First-principles data

[PBEsol+SOC] Co4Ni2Al3In3 [I4/mmm] (remark: doubtful: it includes the strain energy of another functional's geometry): energy of mixing from Co2NiAl3 and Co2NiIn3 in the P4/mmm structure = 77.79 meV/atom